Computed values

Within DFT-r2SCAN, a Zn atom (neighbours O at 1.85, 1.87 and 2.00 Å; nearest metal Ga at 3.04 Å; 2.22 Å from the defect) at an O vacancy (charge +2; the missing O was bonded to 1 In, 1 Ga and 2 Zn; nearest metals Zn at 2.2 Å, In at 2.5 Å, Ga at 2.7 Å, Zn at 3.0 Å and In at 3.5 Å) in InGaZnO4 (amorphous, quench rate = 3 K/ps) (remark: such values missed their lab check; a learned potential made the glass; includes a lasting rearrangement of the glass) is found to have a ⁶⁷Zn quadrupole coupling C_Q (eQV_zz/h) of 50.8 MHz and an asymmetry ηQ of the quadrupole coupling tensor of 0.58.